When CaIn(OH)S2 [P-3m1] is calculated with HSE06+D3, the magnetic moment is 0.0 μB/atom. When ZrCuAuP2 [P3m1] is calculated with r2SCAN, the magnetic moment is 0.0 μB/atom. When YAuTe2 [No. 8] is calculated with r2SCAN+rVV10, the magnetic moment is 0.0 μB/atom. We ran r2SCAN+D4 on chalcostibite CuSbS2 and found that its magnetic moment is 0.0 μB/atom. We ran HSEsol on LuZn8Co15S32 [No. 166] and found that its magnetic moment is 0.0 μB/atom. When Li4MgGa2SnO8 [P43] is calculated with r2SCAN, the magnetic moment is 0.0 μB/atom. We ran r2SCAN+U on MoSi2O7 [No. 128] and found that its magnetic moment is 0.0 μB/atom. We ran r2SCAN on Ti2S3 [C2/m] and found that its magnetic moment is 0.0 μB/atom. We ran r2SCAN+rVV10 on Ca3TeSe2 [No. 71] and found that its magnetic moment is 0.0 μB/atom. When LiMgNiZn3 [P3m1] is calculated with HSE06, the magnetic moment is 0.0 μB/atom. When Hg3CdSn4(BO3)8 [No. 148] is calculated with r2SCAN+rVV10, the magnetic moment is 0.0 μB/atom. When orthorhombic perovskite TbCoO3 is calculated with r2SCAN+U (remark: 4f moments left out), the magnetic moment is 0.0 μB/atom. We ran r2SCAN on Rh20As3P8 [P4/mmm] and found that its magnetic moment is 0.0 μB/atom. When NaCu3Ti4O12 [Cmmm] is calculated with r2SCAN, the magnetic moment is 0.0 μB/atom. When YCuMg3S5 [No. 12] is calculated with r2SCAN, the magnetic moment is 0.0 μB/atom. When Rb2AlO(BO3) [P-6] is calculated with r2SCAN, the magnetic moment is 0.0 μB/atom. We ran r2SCAN on Ta2FeNiGe2 [P21/m] and found that its magnetic moment is 0.0 μB/atom. We ran r2SCAN+rVV10 on Sr5Bi3 [No. 193] (remark: the magnetic order is undecided) and found that its magnetic moment is 0.1 μB/atom. We ran r2SCAN on Sc27GeN24 [No. 156] (remark: the magnetic order is undecided) and found that its magnetic moment is 0.0 μB/atom. We ran r2SCAN+rVV10 on CsPrMgTe3 [No. 63] (remark: 4f moments left out) and found that its magnetic moment is 0.0 μB/atom. When K2HfMo2O9 [No. 84] is calculated with r2SCAN+U+rVV10, the magnetic moment is 0.0 μB/atom. When Mn3B [Cmcm] is calculated with r2SCAN, the magnetic moment is 0.0 μB/atom. When Np2Te3 [No. 166] is calculated with r2SCAN+rVV10, the magnetic moment is 0.0 μB/atom. We ran HSE06+D3 on W3O7(PO4)F [No. 1] and found that its magnetic moment is 0.0 μB/atom.